DFT results

Q: What does Eliashberg theory (on r²SCAN's linear response, with PBEsol's spin-orbit correction) give for tetragonal TiHf3N4 (I4/mmm) (spin-orbit: if heavy)?
A: The superconducting critical temperature Tc (isotropic Migdal–Eliashberg, r2SCAN, with any spin–orbit coupling correction) is 15.4 K, the Tc (anisotropic Eliashberg, r2SCAN, any SOC correction included) is 15.6 K, the λep (r2SCAN, with any SOC correction) is 1.03, the Allen-Dynes logarithmic average frequency ωln (r2SCAN, any SOC correction included) is 22.1 meV, the Sommerfeld coefficient γ (r2SCAN, SOC-corrected where applicable) is 13.29 mJ/(mol K²) and the clean-limit London penetration depth (r2SCAN, with any spin-orbit correction) is 36 nm.

Task: estimate the isotropic Eliashberg theory in r²SCAN result for Cu3AgBe2 (Imm2) (spin-orbit: if heavy).
Answer: superconducting critical temperature Tc (isotropic Migdal–Eliashberg, r2SCAN, with any spin–orbit coupling correction) 0.1 K

Q: What does isotropic Eliashberg theory in r²SCAN give for hexagonal RuLi2Si3 (P6_3/mmc) (spin-orbit: if heavy)?
A: The superconducting critical temperature Tc (isotropic Migdal–Eliashberg, r2SCAN, with any spin–orbit coupling correction) is 20.3 K.

Q: What does isotropic Eliashberg theory in r²SCAN give for orthorhombic Rh2RuLaSi2 (Imma) (spin-orbit: if heavy)?
A: The superconducting critical temperature Tc (isotropic Migdal–Eliashberg, r2SCAN, with any spin–orbit coupling correction) is 0.4 K.

Q: What does isotropic Eliashberg theory in r²SCAN give for orthorhombic NbMgB4 (Pmma)?
A: The superconducting critical temperature Tc (isotropic Migdal–Eliashberg, r2SCAN, with any spin–orbit coupling correction) is 0.0 K.

Q: What does Eliashberg theory (on r²SCAN's linear response, with PBEsol's spin-orbit correction) give for tetragonal PtNi2Ta (I4/mmm) (spin-orbit: if heavy)?
A: The superconducting critical temperature Tc (isotropic Migdal–Eliashberg, r2SCAN, with any spin–orbit coupling correction) is 0.0 K, the Tc (anisotropic Eliashberg, r2SCAN, any SOC correction included) is 0.0 K, the λep (r2SCAN, with any SOC correction) is 0.21, the Allen-Dynes logarithmic average frequency ωln (r2SCAN, any SOC correction included) is 16.8 meV, the Sommerfeld coefficient γ (r2SCAN, SOC-corrected where applicable) is 4.42 mJ/(mol K²) and the electron–phonon coupling constant times mean square phonon energy is 76 meV².

Q: What does Eliashberg theory (on r²SCAN's linear response, with PBEsol's spin-orbit correction) give for cubic Ru2TaTi (Fm-3m) (spin-orbit: if heavy)?
A: The superconducting critical temperature Tc (isotropic Migdal–Eliashberg, r2SCAN, with any spin–orbit coupling correction) is 6.2 K, the Tc (anisotropic Eliashberg, r2SCAN, any SOC correction included) is 7.0 K, the λep (r2SCAN, with any SOC correction) is 0.75, the Allen-Dynes logarithmic average frequency ωln (r2SCAN, any SOC correction included) is 17.1 meV, the Sommerfeld coefficient γ (r2SCAN, SOC-corrected where applicable) is 11.09 mJ/(mol K²) and the clean-limit London penetration depth (r2SCAN, with any spin-orbit correction) is 56 nm.

Task: estimate the isotropic Eliashberg theory in r²SCAN result for B19 RhMo (spin-orbit: if heavy).
Answer: superconducting critical temperature Tc (isotropic Migdal–Eliashberg, r2SCAN, with any spin–orbit coupling correction) 3.6 K

Task: estimate the isotropic Eliashberg theory in r²SCAN result for tetragonal Be3AgCu5Li (P4mm) (spin-orbit: if heavy).
Answer: superconducting critical temperature Tc (isotropic Migdal–Eliashberg, r2SCAN, with any spin–orbit coupling correction) 0.0 K

Q: What does Eliashberg theory (on r²SCAN's linear response, with PBEsol's spin-orbit correction) give for tetragonal Pt8Ti (I4/mmm) (spin-orbit: if heavy)?
A: The superconducting critical temperature Tc (isotropic Migdal–Eliashberg, r2SCAN, with any spin–orbit coupling correction) is 0.0 K, the Tc (anisotropic Eliashberg, r2SCAN, any SOC correction included) is 0.1 K, the λep (r2SCAN, with any SOC correction) is 0.36, the Allen-Dynes logarithmic average frequency ωln (r2SCAN, any SOC correction included) is 12.8 meV, the Sommerfeld coefficient γ (r2SCAN, SOC-corrected where applicable) is 27.14 mJ/(mol K²) and the electron–phonon coupling constant times mean square phonon energy is 78 meV².

Task: estimate the isotropic Eliashberg theory in r²SCAN result for rhombohedral Ti3ZrN3 (R3m).
Answer: superconducting critical temperature Tc (isotropic Migdal–Eliashberg, r2SCAN, with any spin–orbit coupling correction) 3.2 K

Task: estimate the isotropic Eliashberg theory in r²SCAN result for hexagonal Ni5Si3 (P6_3/mcm).
Answer: superconducting critical temperature Tc (isotropic Migdal–Eliashberg, r2SCAN, with any spin–orbit coupling correction) 0.0 K

Q: What does Eliashberg theory (on r²SCAN's linear response, with PBEsol's spin-orbit correction) give for TiTa3B8 (P6/mmm) (spin-orbit: if heavy)?
A: The superconducting critical temperature Tc (isotropic Migdal–Eliashberg, r2SCAN, with any spin–orbit coupling correction) is 2.1 K, the Tc (anisotropic Eliashberg, r2SCAN, any SOC correction included) is 2.4 K, the λep is 0.49, the logarithmic average phonon frequency ω_log is 32.9 meV, the Sommerfeld coefficient γ (r2SCAN, SOC-corrected where applicable) is 10.64 mJ/(mol K²) and the clean-limit London penetration depth (r2SCAN, with any spin-orbit correction) is 32 nm.

Task: estimate the isotropic Eliashberg theory in r²SCAN result for orthorhombic AgCu7 (Pmmm).
Answer: superconducting critical temperature Tc (isotropic Migdal–Eliashberg, r2SCAN, with any spin–orbit coupling correction) 0.0 K

Q: What does isotropic Eliashberg theory in r²SCAN give for trigonal AlMo2Si3 (P3_112) (spin-orbit: if heavy)?
A: The superconducting critical temperature Tc (isotropic Migdal–Eliashberg, r2SCAN, with any spin–orbit coupling correction) is 0.0 K.

Q: What does isotropic Eliashberg theory in r²SCAN give for hexagonal Rh9La3SiB5 (P-62m) (spin-orbit: if heavy)?
A: The superconducting critical temperature Tc (isotropic Migdal–Eliashberg, r2SCAN, with any spin–orbit coupling correction) is 3.5 K.

Q: What does Eliashberg theory (on r²SCAN's linear response, with PBEsol's spin-orbit correction) give for LiPtSb (P63/mmc) (spin-orbit: if heavy)?
A: The superconducting critical temperature Tc (isotropic Migdal–Eliashberg, r2SCAN, with any spin–orbit coupling correction) is 3.0 K, the Tc (anisotropic Eliashberg, r2SCAN, any SOC correction included) is 3.5 K, the λep is 0.79, the logarithmic average phonon frequency ω_log is 7.8 meV, the Sommerfeld coefficient γ (r2SCAN, SOC-corrected where applicable) is 3.83 mJ/(mol K²) and the clean-limit London penetration depth (r2SCAN, with any spin-orbit correction) is 46 nm.

Task: estimate the isotropic Eliashberg theory in r²SCAN result for TiV4C4 (C2/m) (spin-orbit: if heavy).
Answer: superconducting critical temperature Tc (isotropic Migdal–Eliashberg, r2SCAN, with any spin–orbit coupling correction) 0.0 K

Q: What does Eliashberg theory (on r²SCAN's linear response, with PBEsol's spin-orbit correction) give for tetragonal TiHfN2 (I4_1/amd) (spin-orbit: if heavy)?
A: The superconducting critical temperature Tc (isotropic Migdal–Eliashberg, r2SCAN, with any spin–orbit coupling correction) is 15.2 K, the Tc (anisotropic Eliashberg, r2SCAN, any SOC correction included) is 15.5 K, the λep (r2SCAN, with any SOC correction) is 0.98, the Allen-Dynes logarithmic average frequency ωln (r2SCAN, any SOC correction included) is 23.8 meV, the Sommerfeld coefficient γ (r2SCAN, SOC-corrected where applicable) is 7.10 mJ/(mol K²) and the clean-limit London penetration depth (r2SCAN, with any spin-orbit correction) is 38 nm.

Task: estimate the isotropic Eliashberg theory in r²SCAN result for tetragonal Be4AgCu5 (P4/m) (spin-orbit: if heavy).
Answer: superconducting critical temperature Tc (isotropic Migdal–Eliashberg, r2SCAN, with any spin–orbit coupling correction) 0.2 K

Q: What does isotropic Eliashberg theory in r²SCAN give for trigonal ScAsS (P3m1) (spin-orbit: if heavy)?
A: The superconducting critical temperature Tc (isotropic Migdal–Eliashberg, r2SCAN, with any spin–orbit coupling correction) is 0.2 K.

Q: What does isotropic Eliashberg theory in r²SCAN give for tetragonal Nb5Si3 (I4/mcm) (spin-orbit: if heavy)?
A: The superconducting critical temperature Tc (isotropic Migdal–Eliashberg, r2SCAN, with any spin–orbit coupling correction) is 0.0 K.

Q: What does isotropic Eliashberg theory in r²SCAN give for Ba4As3 (I-43d) (spin-orbit: if heavy) (remark: relaxed again to a volume 9% larger than its try's)?
A: The superconducting critical temperature Tc (isotropic Migdal–Eliashberg, r2SCAN, with any spin–orbit coupling correction) is 0.5 K.

Q: What does isotropic Eliashberg theory in r²SCAN give for rhombohedral ZrSc4C2N3 (R-3m) (spin-orbit: if heavy)?
A: The superconducting critical temperature Tc (isotropic Migdal–Eliashberg, r2SCAN, with any spin–orbit coupling correction) is 0.0 K.